{"formula": "OH-terminated amorphous Al2O3 (7.2 OH nm⁻²)", "case": "surface O atom (bonded to H and Al; accepting an H bond from O; 0.5 Å below the surface's top heavy atom)", "xc": "r2SCAN+rVV10", "remark": "one small patch, and a learned potential made the glass; the surface is metastable, as it has a lower form", "O–H bond length [Å]": 0.96, "O–Al bond length [Å]": 1.74, "hydrogen-bond distance to the H of the donor O–H group [Å]": 1.89}
{"formula": "4H-SiC", "case": "Al_{Si}-O_{i} complex, 4H polytype, charge 0, spin 1/2, on the quasi-cubic site of Si, about Cs symmetry, nucleus: Si with 4 C at 1.87 to 1.89 Å, 4.48 Å from the atom with the most spin, mean of 2 alike", "xc": "PBEsol on HSE06 geometries", "Voronoi spin population of the atom [electrons]": 0.009}
{"formula": "bare C54-TiSi2(001)", "case": "HfCl4 adsorbed on a full inhibitor layer of ethanol (bound by EtOH → C2H5O* + H*; 5.1 per nm²), less one molecule per cell,, 1.57 nm² cell, gas at 10 Pa", "xc": "transition-state theory on r2SCAN+rVV10", "remark": "not checked against measurements; the slab has a lower form; with estimated vibrations", "lg θeq for molecular adsorption at 250 °C, with no reactions considered": -8.0}
{"formula": "single W_Si defect 4.1 Å beneath the Si-terminated NbSi2(10-12) surface", "xc": "RPBE on rescaled rev-vdW-DF2 geometries", "remark": "the same calculation in rev-vdW-DF2 missed its lab check on pure metals", "energy to replace one silicon atom with tungsten using the elemental solids as reservoirs [eV]": 2.36}
{"formula": "AlH(CH3)2* + IrCl(CO)3* -> AlH(CH3)2Cl* + Ir(CO)3* on Al/Ir-terminated IrAl (110)", "xc": "rev-vdW-DF2", "remark": "this method missed its lab check; a bond is so stretched that an adsorbate may be little more than its pieces; the barrier may be far too high, as the path may not begin at the reactant's lowest pose; only an estimate, as no saddle converged", "activation energy relative to the separately adsorbed reactants [eV]": 0.73}
{"formula": "amorphous indium gallium zinc oxide (In:Ga:Zn = 2:2:1 in atomic ratio) with interstitial hydrogen", "case": "simulation cell of 168 atoms, sample ID 2", "xc": "DD-PBE0 + transition-state theory with r2SCAN prefactors", "remark": "a learned potential made the glass; the activation energy is too high, to judge by measurements", "base-10 logarithm of the defect diffusivity in cm²/s at 100 °C in the +1 charge state": -20.8, "base-10 logarithm of the defect diffusivity in cm²/s at 200 °C in the +1 charge state": -16.6, "base-10 logarithm of the defect diffusivity in cm²/s at 300 °C in the +1 charge state": -13.9, "base-10 logarithm of the defect diffusivity in cm²/s at 400 °C in the +1 charge state": -11.9}
{"formula": "amorphous InGaZnO4 (cooled at 3 K/ps)", "case": "Zn atom (bonded to 4 O; 2.72 Å from the defect) at interstitial H (charge +1; as a hydroxyl; nearest metals In at 2.5 Å, In at 2.7 Å, In at 2.7 Å, Zn at 2.7 Å and Ga at 2.7 Å)", "xc": "DFT-r2SCAN", "remark": "not checked against measurements; a learned potential made the glass; without the cell's charged background, about 0.2 eV higher per unit of positive charge; with the core hole its sign may differ", "initial-state contribution to the Zn 1s binding energy shift from the average over Zn atoms in the defect-free film [eV]": 0.41, "Zn 1s BE shift (initial state only, same atom, defective minus pristine) [eV]": 0.15}
{"formula": "O interstitial in an Pt(111)/amorphous HfO2/Pt(111) stack", "case": "electrode side of interface 1, 2.9 Å from the interface, 9.9×10¹³ /cm²", "xc": "DFT-PBEsol", "remark": "one site in one model; not checked against measurements", "E_f(EF,electrode) relative to molecular O2 [eV]": 1.14}
{"formula": "an adlayer of atomic Cl on Al/Rh-terminated RhAl(110)", "case": "1.01 nm² cell", "xc": "rev-vdW-DF2", "remark": "not checked against measurements", "mean energy of formation per adsorbate from Cl2(g) at 1.0 per nm² [eV]": -2.13, "mean energy of formation per adsorbate from Cl2(g) at 3.0 per nm² [eV]": -2.15, "mean energy of formation per adsorbate from Cl2(g) at 4.0 per nm² [eV]": -2.18, "mean energy of formation per adsorbate from Cl2(g) at 5.9 per nm² [eV]": -2.07, "mean energy of formation per adsorbate from Cl2(g) at 6.9 per nm² [eV]": -1.99, "mean energy of formation per adsorbate from Cl2(g) at 7.9 per nm² [eV]": -1.96}
{"formula": "dissociation of adsorbed Si3H8 into adsorbed SiH3SiH2 and SiH3 on Ni/Si-terminated NiSi(010) (lattice parameters b < a < c)", "xc": "rev-vdW-DF2", "silicon–silicon distance in the transition structure (bond being broken) [Å]": 2.65, "magnitude of the imaginary frequency at the transition state in the rigid-slab approximation [cm⁻¹]": 212, "net Bader charge on the adsorbate in the activated complex [e]": -0.37, "zero-point energy correction to the forward activation energy [eV]": -0.12}
{"formula": "a free-standing (110) film of 8 cation layers cut from polar orthorhombic (Pca21) Hf0.5Zr0.5O2", "case": "polar axis c, Hf and Zr in alternate planes, 1×2 cell, bare", "xc": "LDA on r2SCAN+rVV10 geometries", "remark": "not checked against measurements", "surface energy γ (mean of both faces) [J/m²]": 1.78, "ΔE vs. bulk monoclinic (P21/c) [meV per cation]": 556.0, "relative energy of the parent bulk polymorph, referenced to bulk monoclinic P21/c [meV per cation]": 43.9, "absolute electrostatic potential energy difference between the vacuum regions on either side of the slab [eV]": 0.00}
{"formula": "one N atom replacing one O atom in amorphous In-Ga-Zn oxide (In:Ga:Zn atomic ratio 2:3:1)", "case": "at an O site originally bonded to Ga at 1.86 Å, In at 2.05 Å, Ga at 2.23 Å, Fermi level at the conduction band minimum, against ½N2 and ½O2", "xc": "DD-PBE0", "remark": "a learned potential made the glass; not checked against measurements, and a related check on crystals missed; a single hole may be bound too weakly; one site in one model; may include the glass's own relaxation", "energy required to form the defect in charge state 0 [eV]": 4.51}
{"formula": "aqueous [Zr(NO3)(OH)(H2O)5]²⁺", "case": "dodecahedral, singlet, ligand bound by 2 O; ligand, in any protonation state: nitrate", "xc": "B3LYP-D4/C-PCM with no outer waters", "length of the shortest bond between Zr and the ligand's O [Å]": 2.278, "longest bond length from Zr to the ligand's O [Å]": 2.374, "Zr–O(hydroxide) bond distance [Å]": 1.962, "shortest Zr–O(aqua) bond length [Å]": 2.223, "greatest zirconium–oxygen bond length to an aqua ligand [Å]": 2.338}
{"formula": "3-layer WSe2 slab with the stacking sequence AbA BcB AbA", "case": "stacking listed bottom to top, anions in uppercase", "xc": "r2SCAN+rVV10", "remark": "not checked against measurements", "⟨φ⟩_2 − ⟨φ⟩_1 (layer averages of the electrostatic potential at the atoms, numbered from the lowest layer) [mV]": -38.6, "2D electron density gained by layer 2 from layer 1 beneath it [×10¹² cm⁻²]": 1.34, "⟨φ⟩_3 − ⟨φ⟩_2 (layer averages of the electrostatic potential at the atoms, numbered from the lowest layer) [mV]": 38.6, "2D electron density gained by layer 3 from layer 2 beneath it [×10¹² cm⁻²]": -1.34}
{"formula": "(0001) surface of β-Si3N4 with NH2 and NH coverages of 6.0 and 6.0 nm⁻²", "case": "C atom (in C6H19HfN4; bonded to 2 H, N and C; one of 2 alike) of the adsorbed product of the step N-Hf(NEtMe)3* + N2H4 → N-Hf(NEtMe)2(NHNH2)* + HNEtMe (earlier: Hf(NEtMe)4 binds at N-H and loses NEtMe as HNEtMe), θ = 0.67 nm⁻²", "xc": "HSE06 ΔSCF on r2SCAN+rVV10 geometries", "remark": "its lab check passed, but had no case like this; the product may have lower forms", "C 1s binding energy (referenced to the vacuum level of the adsorbate-free surface, calibrated to one measured line) [eV]": 289.38}
{"formula": "InAg2Mg", "sg": "Fm-3m", "xc": "PBEsol + Boltzmann transport with electron-phonon scattering", "remark": "the same calculation in r2SCAN missed its lab check on Hall coefficients for a constant mean free path; the lattice has imaginary phonons at 295 K in one or more functionals", "ordinary Hall effect (OHE) coefficient at 295 K (weak field, negative for electrons) [×10⁻¹⁰ m³/C]": 1.22, "phonon-limited Hall mobility μH at 295 K [cm²/(V s)]": 19}
{"formula": "the gas-phase dissociation SiH2(OMe)2 → SiH(OMe)2 + H", "xc": "PBE0-D3(BJ)//ωB97X-D3(BJ)", "remark": "not checked against measurements", "BDE(0 K) [eV]": 3.81}
{"formula": "the reaction CHCCCH2CHCO* → CHCH2CCCH* + CO* on Rh(211)", "xc": "harmonic transition-state theory on r2SCAN+rVV10//rev-vdW-DF2", "remark": "the same calculation in rev-vdW-DF2 missed its lab check on barriers; the slab's lower magnetic state isn't used", "log10 kf(200 °C) in s⁻¹": 8.9, "log10 kf(300 °C) in s⁻¹": 9.6, "log10 kf(400 °C) in s⁻¹": 10.2, "log10 of the backward rate constant in site⁻¹ s⁻¹ at 300 °C and unit coverages": 2.5}
{"formula": "the reaction Ir(EtCp)(chd)* → Ir(cyclo[CH2CHCHCHCHCH])(EtCp)* + H* on Ir(111) precovered with 7.4 O per nm²", "case": "1.61 nm² cell, chd: 1,3-cyclohexadiene", "xc": "harmonic transition-state theory on rev-vdW-DF2", "remark": "this method missed its lab check on clean surfaces' barriers; any barrier to entering the layer is left out; may be too fast, as any rise to the separated fragments isn't counted", "log10(reaction probability per collision from the gas) at 300 °C, site blocking by the layer ignored": 0.0}
{"formula": "gas-phase reaction SnCl3(OCH2CF3) → SnCl3 + OCH2CF3", "xc": "a collision-limit estimate on r2SCAN-D4//PBE0-D3(BJ)", "remark": "not checked against measurements", "upper limit of log10 k∞ (k∞ in s⁻¹) at 200 °C": -11.2, "upper limit of log10 k∞ (k∞ in s⁻¹) at 300 °C": -5.7, "upper limit of log10 k∞ (k∞ in s⁻¹) at 400 °C": -1.9}
{"formula": "Al", "sg": "Fm-3m", "case": "free-standing 0.23 nm thick (111) film, 1 atomic layer", "xc": "PBEsol on rescaled r2SCAN geometries", "density of states at the Fermi level [states/(eV atom)]": 0.623}
{"formula": "fluorite-type NiSi2", "case": "Pt_{Ni}", "xc": "RPBE", "remark": "not checked against measurements", "defect relaxation volume [Å³]": 9.3, "slope of the defect formation energy versus biaxial strain in the (001) plane (tensile positive) [meV/%]": -46, "∂E_form/∂ε for [100] uniaxial loading with free lateral relaxation, tensile strain positive [meV/%]": -14}
{"formula": "NH2 adsorbed on a bare Cu2O(111) slab", "case": "non-dissociative adsorption, θ = 0.81 nm⁻²", "xc": "rev-vdW-DF2//r2SCAN+rVV10", "remark": "not checked against measurements; distant slab atoms move, so it may depend on the cell's size; the surface is metastable, as it has a lower form", "Ead (negative values indicate attraction to the surface) [eV]": -2.78}
{"formula": "GeI3⁺ formation from gas-phase GeI4 (e⁻ + GeI4 → GeI3⁺ + I + 2e⁻)", "xc": "B2GP-PLYP-D3(BJ)//ωB97X-D3(BJ)", "remark": "not checked against measurements", "thermochemical threshold at 0 K [eV]": 9.85}
{"formula": "gaseous Ru(allyl)(CO)⁺", "case": "singlet, cation of: (allyl)(carbonyl)ruthenium", "xc": "ωB97X-D3(BJ)", "minimum center–ligand bond length r(Ru–C) [Å]": 1.828, "longest center-to-ligand Ru–C distance [Å]": 2.117, "C-Ru-allyl angle [degrees]": 96}
{"formula": "clean Cu(111) surface", "case": "reaction [C2H5O]* + Hf(NEtMe)4 → NEtMe* + [C2H5O]Hf(NEtMe)3 (Hf(NEtMe)4 = tetrakis(ethylmethylamido)hafnium) at a full inhibitor layer of ethanol (bound by EtOH → C2H5O* + ½ H2; 4.7 per nm²), slab cell with a surface area of 1.48 nm²", "xc": "optB88-vdW//r2SCAN+rVV10", "remark": "not checked against measurements; a surface atom is drawn up, over an unknown barrier", "adsorbed-product state energy with respect to the isolated reactants [eV]": -0.25, "ΔE, separated reactants → separated products [eV]": 0.64}
{"formula": "HCHO/a-SiO2 with 4.1 surface OH groups per nm²", "case": "coverage 0.69 per nm², reacted: its O on 1 Si, its C on 1 O, inserted into a surface bond, and in the surface 1 Si-O bond opened", "xc": "HSE06-D3//r2SCAN+rVV10", "remark": "the same calculation in r2SCAN+rVV10 missed its lab check; one small patch, and a learned potential made the glass; the surface is metastable, as it has a lower form; other products may be lower", "adsorption energy with surface reaction, referenced to the gas-phase molecule (exothermic negative) [eV]": -1.66}
{"formula": "H-terminated Si(001)-(2×1) apart from the reaction site, with one Ga atom in the nearest equivalent top-layer site not bonded to the reaction site", "case": "reaction B2H6(g) → BH3* + BH3(g) (dissociative adsorption) at the two atoms of one dimer (bare Si and bare Si), Ga not H-terminated, 2.36 nm² slab cell", "xc": "r2SCAN+rVV10", "length of the newly formed B-Si bond in the product [Å]": 2.26}
{"formula": "clean W(110) surface", "case": "one impact of a neutral 35 eV Ar atom, normal impact on a slab at 0 K, aimed 0.1 Å away from the topmost W, with a top W atom 0.10 Å off the incident axis and another W, 2.1 Å deep, 1.48 Å off it", "xc": "PBEsol molecular dynamics", "remark": "not checked against measurements; one trajectory, not a mean", "max. Ar depth relative to the highest host atom (positive below, negative above) [Å]": -1.35, "greatest recoil energy of any of the slab's atoms [eV]": 16.81}
{"formula": "an isolated pair of neutral Be and S atoms", "case": "lowest electronic state found, relative to the separate atoms", "xc": "scalar-relativistic Hartree-Fock", "remark": "not checked against measurements", "E_int at R = 0.07 Å [eV]": 8354.1, "E_int at R = 0.1 Å [eV]": 4974.7, "E_int at R = 0.125 Å [eV]": 3503.9, "E_int at R = 0.15 Å [eV]": 2597.1, "E_int at R = 0.2 Å [eV]": 1590.2, "E_int at R = 0.25 Å [eV]": 1061.3}
{"formula": "gaseous OAc", "case": "name: the neutral radical of the acetato ligand", "xc": "ωB97M-V without VV10//ωB97X-D3(BJ)", "remark": "not checked against measurements", "mean static electronic polarizability volume α′ [Å³]": 5.93}
{"formula": "Si–N bond rupture upon H2SO4 attack on the silicon nitride model compound SiF3-NHSiH3 in aqueous media", "case": "associative route in 1 M pre-associated etchant with 3 extra explicit solvent waters", "xc": "ωB97M-V/C-PCM//B3LYP-D4", "remark": "this method missed its lab check; rough, as its top isn't a saddle; ωB97M-V's Si-N barriers are far below those from measured etch rates", "maximum Gibbs energy rise from the reactants or any on- or off-path minimum to a later transition state at 25 °C [kJ mol⁻¹]": 41.2, "log10 of the per-bond transition state theory rate in s⁻¹ at 25 °C with 1 M preformed etchant complex": 5.6}